First-principles data

Crystal, Space group, Case, Method, Remark, Result
Ca₃AsP, Ibca, -, HSE, -, calculated bandgap energy 2.31 eV
Ag₂Ta₂Se₅, P1, -, r²SCAN+rVV10, -, formation energy per atom -0.59 eV atom⁻¹
CdSnAs, P63mc, -, r²SCAN+rVV10, -, average volume per atom 28.6 Å3/atom
AgCo₂O₄, Pbcm, -, r²SCAN+U, -, calculated density 5.74 g/cm^3; ΔE vs. competing phases 77 meV per atom
Cu₅NbO₄, P2₁/c, -, r²SCAN, -, average volume per atom 12.0 Å3/atom
In2Se3, R3m, -, r²SCANh, -, magnetization M 0.00 μB/atom
Ba9B60O20, C2, -, r²SCAN, -, formation energy per atom -1.30 eV atom⁻¹
Cs₂TlNiCl₆, P4/mmm, -, r²SCAN+rVV10, -, average volume per atom 27.6 Å3/atom
MgAl₄Sb₅, I4̄, "temperature: melting, phases: both", "ab initio molecular dynamics (r²SCAN, at a learned potential's melting point)", with its light atoms made heavier, AIMD mean atomic diffusivity in the liquid at the calculated Tm 4.8 10⁻⁵ cm²/s
Pb₂InGaTe₅, Cmc2₁, -, r²SCAN+rVV10, -, magnetization M 0.00 μB/atom
Fe₅Si₃ (110) surface, I4/mcm, -, GGA-PBEsol, -, surface energy γ 2.51 J/m^2
W₂MnB₄, Immm, -, GGA-PBEsol, -, shear modulus G 173 GPa; Young's modulus (Y) 440 GPa
Na₅Cd₂InZr₂O₁₀, C2, -, the Wannier-Mott model (on r²SCAN's masses and permittivity), by the Wannier-Mott model, calculated exciton binding energy Eb accounted for in the optical band gap 0.37 eV
Sb5B24O2N22Br6F, P1, (001) surface, r²SCAN+rVV10, -, surface energy γ 0.14 J/m^2
ZrWTe₄, P1̄, -, r²SCAN+rVV10, -, average volume per atom 29.2 Å3/atom
La3ZrN4, I-43m, -, r²SCAN, -, average volume per atom 16.6 Å3/atom